HfN (Fm-3m, #225), rhodium impurity atoms dissolved, chemical potentials bounded by the elemental phases or spontaneous vacancy formation, competing compounds not considered | DFT-r2SCAN (remark: this method missed its lab check) | equilibrium activation energy Q for diffusion via Hf vacancies in the Hf-rich limit, measured from its lowest-energy site 3.98 eV | Hf-rich equilibrium activation enthalpy of diffusion via V_N, with its most stable site as the zero of energy 3.25 eV | N-rich equilibrium activation enthalpy of diffusion via V_Hf, with its most stable site as the zero of energy 2.88 eV | equilibrium activation energy Q for diffusion via N vacancies in the N-rich limit, measured from its lowest-energy site 5.70 eV